Crystal & System & Method & Remark & Result \\
\hline
SiOCH model surface of methylated a-SiO2 (2.8 Si-CH3/nm², 1.4 OH/nm²) & reaction O-H* + Ru(cymene)(chd) → O-Ru(chd)(cymene·H)* (Ru(cymene)(chd) = (1,3-cyclohexadiene)(p-cymene)ruthenium), at a gas pressure of 10 Pa, in a 1.45 nm² simulation cell & transition-state theory on HSE06-D3(BJ)//r²SCAN+rVV10 & r2SCAN+rVV10 missed its lab check on sticking probabilities; a lower path may exist; one patch of a glass that a learned potential made; the product can fall back, so it assumes a further step that takes 1 s; the slab may have a lower form; with estimated vibrations & log10(r_net / s⁻¹) per site at 150 °C, competing reactions neglected -16.3; log10(r_net / s⁻¹) per site at 250 °C, competing reactions neglected -16.3; log10(r_net / s⁻¹) per site at 350 °C, competing reactions neglected -16.3; log10(r_net / s⁻¹) per site at 450 °C, competing reactions neglected -16.3 \\
oxygen vacancy, amorphous InGaZnO4, 3 K/ps cooling & 168-atom supercell, sample 2 & r²SCAN & a learned potential made the glass; not checked against measurements; corrected for the glass's own relaxation & long-range migration barrier from the lowest-energy site, charge state +2 1.47 eV \\
PhMe adsorbed on Mo(110) & - & detailed balance with unit sticking on RPBE//rev-vdW-DF2 & the same calculation in rev-vdW-DF2 missed its lab check on binding energies & log₁₀ of the desorption rate coefficient in s⁻¹ at 200 °C 9.7; log₁₀ of the desorption rate coefficient in s⁻¹ at 300 °C 11.2; log₁₀ of the desorption rate coefficient in s⁻¹ at 400 °C 12.3 \\
W(110) (clean surface) & full inhibitor layer of butanal (bound by butanal → C4H7O* + ½ H2), surface cell area 1.48 nm², 4.0 molecules nm⁻² & r²SCAN+rVV10 & - & maximum pinhole diameter after loss of the most weakly bound molecule 2.7 Å; fractional surface coverage by the molecules' van der Waals spheres 0.92; maximum gap diameter, d_max 1.2 Å; mean vertical distance from the surface to the molecules' topmost atoms 5.2 Å \\